Simulation summary

| Crystal | Symmetry | experiment | Functional | Remark | Result |
|---|---|---|---|---|---|
| tetragonal La2Ni4GaAs3 | P-4m2, tetragonal | - | r2SCAN meta-GGA | - | elastic constant (C11) 204 GPa; elastic constant (C12) 66.6 GPa; elastic constant (C13) 96.6 GPa; elastic constant (C33) 181 GPa; elastic constant (C44) 71.5 GPa; elastic constant (C66) 48.5 GPa |
| hexagonal La3Pt2In3 | P-62m, hexagonal | - | r2SCAN meta-GGA | - | interband ε2 (3 eV) 11; interband ε2 (5 eV) 7.2 |
| triclinic C12H12Cl4N2Pt | P-1, triclinic | - | r2SCAN + SOC | - | valence spin splitting 0.00 meV; valence spin splitting coefficient α 0.00 eV Å; conduction spin splitting 0.00 meV; conduction spin splitting coefficient α 0.00 eV Å |
| rhombohedral CrAl5 | R-3c, rhombohedral | - | r2SCAN meta-GGA | - | reflectance (450 nm) 65 %; reflectance (550 nm) 63 %; reflectance (633 nm) 62 %; reflectance (650 nm) 61 % |
| Y2Ir2Cu | C2/c | - | r2SCAN meta-GGA | - | states at the Fermi level 0.46 per eV per atom |
| rhombohedral Pb4SeS3 | R-3m, rhombohedral | - | r2SCAN+rVV10 | - | energy above hull 4 meV/atom; cohesive energy 3.71 eV/atom; density 7.75 g/cm³; formation energy with spin-orbit coupling -0.551 eV/atom |
| tetragonal Y2PdGa2 | P4/mbm, tetragonal | - | r2SCAN meta-GGA | - | absorption of a small sphere in water (400 to 700 nm) 20 μm²/μm³; absorption of a small sphere in water (700 to 1350 nm) 6.5 μm²/μm³ |
| Rb2FeGeF6 | Immm | - | r2SCAN+U | - | energy above hull 146 meV/atom; density 4.32 g/cm³ |
| Zr3Pd2CuZn3 | P-62m | - | r2SCAN meta-GGA | metallic, and in good metals electrons carry most of the heat | bulk over shear modulus 2.93; longitudinal sound speed 4.93 km/s; transverse sound speed 2.39 km/s; mean sound speed 2.69 km/s; Debye temperature 312 K; minimum lattice thermal conductivity 0.82 W/(m K) |
| monoclinic ScMg3Zr2 | C2/m, monoclinic | - | r2SCAN meta-GGA | - | electrons per atom (filled shells, Sc 3d) 2.0; band centre from the Fermi level (filled shells, Sc 3d) -1.03 eV; electrons per atom (filled shells, Zr 4d) 3.3; band centre from the Fermi level (filled shells, Zr 4d) -1.29 eV |
| rhombohedral SrZrCl6 | R-3, rhombohedral | SrZrCl6 (phase not stated): density 3.05 g/cm³ (298 K) | r2SCAN+rVV10 | - | energy above hull 17 meV/atom; cohesive energy 4.41 eV/atom; density 2.90 g/cm³ |
| monoclinic La4Pd5Cu2 | P2/m, monoclinic | - | r2SCAN meta-GGA | - | plasma frequency 2.84 eV; rms Fermi velocity 3.66 ×10⁵ m/s; resistivity times mean free path 24.5 ×10⁻¹⁶ Ω m²; lowest plasma frequency 2.73 eV; highest plasma frequency 2.92 eV; resistivity times mean free path along best axis 22.0 ×10⁻¹⁶ Ω m² |